Calculated properties

1. [Al(HO₂)₃(H₂O)₃]⁰(aq), octahedral, singlet, ligand bound by 3 O, protonated at O ×3; ligand, in any protonation state: peroxide: ωB97M-V/SMD//B3LYP-D4 with no outer waters lowest Wiberg bond order from Al to the ligand's O 0.45, highest Wiberg bond order from Al to the ligand's O 0.48, lowest Al–O(H2O) WBI 0.32, largest Al–O(water) Wiberg bond index 0.33